First-principles data

r2SCAN+SOC run on (101)-oriented hafnium diantimonide surface (space group I4/mcm), 4.5 Å film (remark: doubtful: it includes the strain energy of another functional's geometry) finished: surface energy = 0.91 J/m²
DFT (PBEsol) run on Ag2 Se4 Te1 (space group Pbam), substitutional Ta impurity at the Te site, 1 in 4 finished: average DOS within approximately ±0.4 eV of the Fermi level = 0.451 states/eV per atom
hybrid DFT (HSE06) run on Sc2Co2Si (scandium cobalt silicide) (space group Immm), (100) surface, 7.5 Å film finished: work function = 3.64 eV
DFT (PBEsol) run on Bi2O2Se (space group I4/mmm), Zn substituting for Bi, 1 in 10 (remark: doubtful) finished: net spin magnetic moment per cell = 0.988 μB
PET-MAD-S 1.6 (machine-learned potential) run on Pd2SnP (palladium tin phosphide) (space group Pnma) finished: polycrystalline shear modulus in the Voigt-Reuss-Hill approximation = 36.00 GPa, Young's modulus (Voigt–Reuss–Hill average) = 97.69 GPa, Voigt-Reuss-Hill Poisson ratio ν_VRH = 0.357, polycrystalline P-wave velocity = 4.385 km s⁻¹, transverse acoustic velocity vT in polycrystalline form = 2.068 km s⁻¹, Debye temperature ΘD from the average sound velocity = 265.0 K
PET-OMat-S (machine-learned potential) run on RhCo2NiAg2 (space group P1) finished: enthalpy of formation = 0.22 eV atom⁻¹
DFT (PBEsol) run on YCd2BiO6 (space group R3), neutral Cd vacancy (site 1 of 2), 40-atom cell finished: net spin magnetic moment per cell = 2 μB, largest atomic spin magnetic moment = 0.179 μB
DFT-LDA run on Co2AlSi2 (space group P-3m1), Ga substituting for Si, 1 in 18 finished: average DOS within approximately ±0.4 eV of the Fermi level = 0.369 states/eV per atom
DFT (r2SCAN) run on Ta3Nb4 intermetallic (space group I4/mmm), (110) surface, 4.6 Å film finished: surface energy = 2.36 J/m²
MACE-MPA-0 (machine-learned potential) run on BaAuSn intermetallic (space group P63/mmc) finished: enthalpy of formation = -0.70 eV atom⁻¹
hybrid DFT (HSE06) run on BaPdO3 (barium palladium oxide) (space group C2/m), (110) surface, 9.7 Å film finished: computed Eg (direct) = 3.467 eV
mBEEF run on NiPtBi2 (space group P-3m1), (10-10) surface, 11.1 Å film finished: average DOS within approximately ±0.2 eV of the Fermi level = 0.541 states/eV per atom